LAK run on WSeS (tungsten sulfoselenide), two-dimensional (2D) nanosheet, +0.75% uniaxial strain along the shortest lattice vector finished: hole effective mass (harmonic mean over directions) = 0.416 m0
DFT-LDA run on 1T-titanium diselenide (space group P-3m1, no. 164) finished: electronic density of states near the Fermi level (within about 0.2 eV) = 0.326 states/eV per atom, average Fermi velocity = 4.255 10⁵ m/s